Computed values

| Formula | Symmetry | System | Theory | Remark | Result | observed |
|---|---|---|---|---|---|---|
| OH⁻-mediated Si–Ge bond scission in the SiGe model cluster SiH2F-GeH3 in water | - | 3 added explicit waters, c(etchant) = 1 mol/L, along the associative path | ωB97M-V/SMD//B3LYP-D4 | this method missed its lab check; no saddle was found, so a constrained structure stands in for it | relative electronic energy of TS1 (Si–O formation and H transfer, separated reactants set to zero) -23.7 kJ mol⁻¹ | - |
| product-side complex on the gas-phase ligand-exchange pathway from In(CH3)3 + Zn(C2H5)2 to In(C2H5)(CH3)2 + Zn(C2H5)(CH3) | - | singlet state | PBE0-D3(BJ)//ωB97X-D3(BJ) | not checked against measurements | enthalpy minus the summed enthalpies of the isolated reactants, all at 298 K -29.7 kJ mol⁻¹ | - |
| a-InGaZnO4 at a low density of 5.24 g/cm³ | - | Zn atom (bonded to 4 O; 3.29 Å from the defect) at interstitial H (charge +1; as a hydroxyl; nearest metals Zn at 2.4 Å, In at 2.6 Å, Zn at 2.6 Å, Zn at 2.8 Å and In at 2.9 Å) | LAK on r2SCAN geometries | such values missed their lab check; a learned potential made the glass | C_Q(⁶⁷Zn) 21.0 MHz | - |
| the reaction Al(C2H5)3* → Al(C2H5)2* + C2H5* on Al/Ni-terminated NiAl(110) precovered with 3.2 C2H5 per nm² | - | 0.94 nm² cell | rev-vdW-DF2 | this method missed its lab check on clean surfaces' barriers; the saddle has no imaginary mode on a rigid slab | transition-state energy relative to the adsorbed reactant 0.15 eV; apparent activation energy relative to the gas-phase reactant -0.85 eV; transition-state energy relative to that on the clean surface, both referenced to the gas phase 0.13 eV | - |
| Si-Si scission by F⁻(aq) (Si model cluster: SiH2(SiH3)-SiH3) | - | 1 further explicit water, etchant at 1 mol/L, associative path | ωB97M-V/C-PCM//B3LYP-D4 | this method missed its lab check; rough, as its top isn't a saddle; with so few waters the separated reactants lie too high, so the etchant seems too reactive | Gibbs free energy barrier at 25 °C (largest rise from the reactants or any preceding minimum) 55.0 kJ mol⁻¹; log10 k (Eyring, per bond, k in s⁻¹, 25 °C, 1 M etchant) 3.2 | - |
| Mo((CH3)3CN)2(N(CH3)2) adsorbed on Mo(321) | - | - | optB88-vdW//rev-vdW-DF2 | the same calculation in rev-vdW-DF2 missed its lab check | formation energy relative to Mo(s), CH4(g), NH3(g) and H2(g) 3.01 eV | - |
| MgO | Fm-3m, no. 225 | Ni interstitial, in the most stable geometry along its diffusion pathway | DFT-PBEsol | not checked against measurements | V_rel (q = 0) 23.5 Å3 | - |
| an extra Mo atom in amorphous GeO2 | - | charge 0, mean over cells' lowest sites | r2SCAN+rVV10 on r2SCAN geometries | not checked against measurements; a learned potential made the glass | E_sol vs. bulk Mo 0.22 eV; solution energy (atomic Mo reference) -5.76 eV | - |
| a Ge dangling bond (backed by three O) near the interface of nitrided GeO2 on Ge(001) | - | 5.1 Å into the amorphous GeO2 from interface 1 | TASK | one site in one model; one charge is only metastable; the defect moves or rebonds away from this site; the same calculation in HSE06 missed its lab check | energy of the +1/0 charge transition level above the valence-band maximum of germanium -0.07 eV | - |
| a-SiO2 slab with 4.1 surface OH per nm² | - | reaction OH* + HCOOH → O2CH* + H2O, 1.45 nm² surface unit cell | ωB97M-V//r2SCAN+rVV10 | r2SCAN+rVV10 missed its lab check on barriers; a higher saddle may lie on the way; an unconfirmed saddle; one patch of a glass that a learned potential made; other bonds change too; the slab has a lower form | activation barrier from the adsorbed state 0.92 eV; saddle-point energy relative to the isolated reactants 0.06 eV | - |
| gaseous BH3(OH2) | - | name: aquatrihydridoboron | B2GP-PLYP-D3(BJ)//ωB97X-D3(BJ) | not checked against measurements; the ion is at best metastable; a dipole-bound anion wouldn't show in this basis | adiabatic electron affinity (anion is a weakly bound complex of fragments) -0.01 eV | - |
| reaction Al(CH3CH(CH2)CH3)2(CH2CHCH2)* → Al(CH3CH(CH2)CH3)2* + CH2CHCH2* on Al/Rh-terminated RhAl(110) | - | - | rev-vdW-DF2 | this method missed its lab check; the barrier may be far too high, as the path may not begin at the reactant's lowest pose; the path may not begin at the reactant's pose; no saddle was found on the path | E_max(proposed path) − E(gas-phase reactant) -2.29 eV | - |
| sphalerite ZnTe | - | P-for-Zn substitution | r2SCAN+rVV10 with HSE06 band edges | spin-orbit coupling matters here, and is left out; a charge may not be stable | charge-state transition level (0/−) referenced to the VBM 1.67 eV; charge-state transition level (0/−) under the CBM 0.66 eV; charge-state transition level (−/2−) referenced to the VBM 1.70 eV; charge-state transition level (−/2−) under the CBM 0.63 eV | ZnTe (F-43m): defect level above the valence band = 63.5 meV (for P, acceptor) |
| W(110) (clean surface) | - | dichlorobis(cyclopentadienyl)hafnium adsorbed on a full inhibitor layer of butanethiol (bound by BuSH → C4H9* + S* + ½ H2; 2.7 per nm²), less one molecule per cell,, 1.48 nm² supercell, gas pressure 10 Pa | transition-state theory on rev-vdW-DF2//r2SCAN+rVV10 | not checked against measurements; the inhibitors move aside, over an unknown barrier; with estimated vibrations | log10(equilibrium coverage) of the molecularly adsorbed species at 250 °C, as a fraction of sites and with reactions neglected -6.1 | - |
| the gas-phase dissociative electron attachment e⁻ + TiMe → Ti⁻ + CH3 | - | - | r2SCAN-D4//ωB97X-D3(BJ) | not checked against measurements | thermochemical threshold E_th(0 K) 1.95 eV | - |
| second intermediate in the aqueous cleavage of the Sn-O bond of Sn(OH)3-OGa(OH)2(H2O) (a cluster model of an oxide of In, Ga, Zn or Sn, such as IGZO or ITO) by HF with H3O⁺ | - | 3 further explicit waters, etchant at 1 mol/L, its parts already together, a path on which the metal first binds the new group; at this point: with the bond whole and a new group other than water on the metal | B3LYP-D4/C-PCM | - | Sn–O(leaving group) distance 2.575 angstrom; new-bond length d(Sn–F) 1.988 angstrom; angle between the newly formed bond and the leaving-group bond 172 degrees | - |